| crystal | space group | case | theory | remark | result |
|---|---|---|---|---|---|
| K4EuP2S8 | Ibam | at 300 K | r2SCAN+rVV10 | - | lattice thermal conductivity 0.57 W/(m K); isotopically pure lattice thermal conductivity 0.57 W/(m K); lattice thermal conductivity in 100 nm grains 0.52 W/(m K); lattice thermal diffusivity 0.39 mm²/s; isochoric heat capacity 1.46 MJ/(m³ K); heat capacity weighted anharmonic linewidth percent of frequency 5.9 |
| MgCoF4 | I41md, tetragonal | for T = 600 K | r2SCAN+U | - | lattice thermal conductivity (a) 4.4 W/(m K); lattice thermal conductivity (b) 4.4 W/(m K); lattice thermal conductivity (c) 6.1 W/(m K) |
| Sr2MgSbAs | Cmc21, orthorhombic | for T = 300 K | r2SCAN+rVV10 | - | lattice thermal conductivity 2.8 W/(m K); isotopically pure lattice thermal conductivity 2.8 W/(m K); lattice thermal conductivity in 100 nm grains 1.9 W/(m K); lattice thermal diffusivity 2.2 mm²/s; isochoric heat capacity 1.27 MJ/(m³ K); heat capacity weighted anharmonic linewidth percent of frequency 1.2 |
| MgIrTaO6 | P42nm, tetragonal | for T = 300 K | r2SCAN | - | lattice thermal conductivity (a) 9.6 W/(m K); lattice thermal conductivity (b) 9.6 W/(m K); lattice thermal conductivity (c) 9.5 W/(m K) |
| Cu2Ga2Te3S | C2, monoclinic | for T = 300 K | r2SCAN+rVV10 | - | lattice thermal conductivity 8.0 W/(m K); isotopically pure lattice thermal conductivity 8.2 W/(m K); lattice thermal conductivity in 100 nm grains 3.8 W/(m K); lattice thermal diffusivity 5.0 mm²/s; isochoric heat capacity 1.60 MJ/(m³ K); heat capacity weighted anharmonic linewidth percent of frequency 1.3 |
| Li7VN4 | P42/nmc, tetragonal | for T = 300 K | r2SCAN | - | lattice thermal conductivity 5.7 W/(m K); isotopically pure lattice thermal conductivity 5.8 W/(m K); lattice thermal conductivity in 100 nm grains 4.6 W/(m K); lattice thermal diffusivity 1.8 mm²/s; isochoric heat capacity 3.10 MJ/(m³ K); heat capacity weighted anharmonic linewidth percent of frequency 3.3 |
| CoMn2S4 | C2/m, monoclinic | for T = 300 K | r2SCAN | metallic, and in good metals electrons carry most of the heat; the lattice part leaves out scattering by electrons, so may be too high | lattice thermal conductivity (a) 1.3 W/(m K); lattice thermal conductivity (b) 1.8 W/(m K); lattice thermal conductivity (c) 1.4 W/(m K) |
| Al2SbAs | P-4m2, tetragonal | for T = 300 K | r2SCAN+rVV10 | - | lattice thermal conductivity (a) 54 W/(m K); lattice thermal conductivity (b) 54 W/(m K); lattice thermal conductivity (c) 44 W/(m K) |
| CoCrF6 | P-1, triclinic | for T = 300 K | r2SCAN+U | - | lattice thermal conductivity (a) 8.1 W/(m K); lattice thermal conductivity (b) 8.6 W/(m K); lattice thermal conductivity (c) 12 W/(m K) |
| spinel CaY2S4 | - | for T = 600 K | r2SCAN+rVV10 | - | lattice thermal conductivity 2.6 W/(m K); isotopically pure lattice thermal conductivity 2.6 W/(m K); lattice thermal conductivity in 100 nm grains 1.9 W/(m K); lattice thermal diffusivity 1.7 mm²/s; isochoric heat capacity 1.51 MJ/(m³ K); heat capacity weighted anharmonic linewidth percent of frequency 3.0 |
| Na4NpO5 | I4/m, tetragonal | for T = 600 K | r2SCAN | - | lattice thermal conductivity (a) 2.4 W/(m K); lattice thermal conductivity (b) 2.4 W/(m K); lattice thermal conductivity (c) 3.6 W/(m K) |
| perovskite TbRhO3 | - | for T = 600 K | r2SCAN | - | lattice thermal conductivity 2.7 W/(m K); isotopically pure lattice thermal conductivity 2.7 W/(m K); lattice thermal conductivity in 100 nm grains 2.3 W/(m K); lattice thermal diffusivity 0.80 mm²/s; isochoric heat capacity 3.37 MJ/(m³ K); heat capacity weighted anharmonic linewidth percent of frequency 4.8 |